| Formula | Symmetry | System | Method | Remark | ZPE-uncorrected E_bind(O_i–vacancy) with attraction taken as positive [eV] | Energy released when the vacancy captures an interstitial O atom (positive if exothermic, with r²SCAN zero-point correction) [eV] |
|---|---|---|---|---|---|---|
| W2C | P-31m | O trapped at a vacancy of C, the lowest of the inequivalent C sites, O next to 4 W and 2 C | RPBE on rescaled r2SCAN geometries | not checked against measurements; includes the vacancy's move to another kind of site | 0.74 | 0.72 |
| Ti2AlN | P6_3/mmc | O trapped at a vacancy of Al, O next to 3 Ti | PBEsol on rescaled r2SCAN geometries | not checked against measurements | 0.67 | 0.67 |